First-principles data

MgNiPtZn (space group F-43m, no. 216), in the MgIrPtZn lattice; HSE06 hybrid DFT; near-E<sub>F</sub> spin polarization: 5.36 %; highest spin moment of any atom: 0.803 μ_B
FeMn<sub>2</sub>Nb<sub>3</sub>Ru<sub>6</sub> (space group Immm, no. 71); r2SCAN meta-GGA; near-E<sub>F</sub> spin polarization: 52.13 %; highest phonon frequency at q = 0 for the cell used in the calculation: 257.2 cm^-1; highest spin moment of any atom: 3.896 μ_B; ΔE<sub>mix</sub> vs. Fm-3m NbRu<sub>2</sub>Fe and Fm-3m NbRu<sub>2</sub>Mn: 0.692 meV per atom
IrO<sub>8</sub>Pt<sub>2</sub>Ru (space group Immm, no. 71); r2SCAN-L; near-E<sub>F</sub> spin polarization: 8.52 %; highest spin moment of any atom: 0.862 μ_B
Au<sub>9</sub>Ni<sub>2</sub>Pt (space group C2/m, no. 12); r2SCAN meta-GGA (remark: doubtful); near-E<sub>F</sub> spin polarization: -43.25 %; G<sub>Hill</sub>: 26.63 GPa; E<sub>Hill</sub>: 75.56 GPa; highest spin moment of any atom: 0.980 μ_B; Voigt-Reuss-Hill Poisson ratio ν<sub>VRH</sub>: 0.419; longitudinal wave velocity of the polycrystalline aggregate: 3.294 km/s
CoMn<sub>2</sub>Sn (space group F-43m, no. 216), (111) plane strained biaxially by +1%; SCAN (remark: doubtful: the run may have ended in a false, metastable or unconverged electronic or spin state); near-E<sub>F</sub> spin polarization: 47.13 %; highest spin moment of any atom: 3.827 μ_B
AgCo<sub>3</sub>Ru<sub>2</sub> (space group P4/mmm, no. 123); r2SCAN meta-GGA; near-E<sub>F</sub> spin polarization: -12.14 %; highest spin moment of any atom: 1.940 μ_B
CoIn<sub>2</sub>Sc<sub>3</sub> (space group P4/mmm, no. 123); BLYP (remark: doubtful: the run may have ended in a false, metastable or unconverged electronic or spin state); near-E<sub>F</sub> spin polarization: -0.01 %; highest spin moment of any atom: 0.749 μ_B
Ni7Cu (space group Fm-3m); r2SCAN meta-GGA; near-E<sub>F</sub> spin polarization: -75.83 %; highest spin moment of any atom: 0.780 μ_B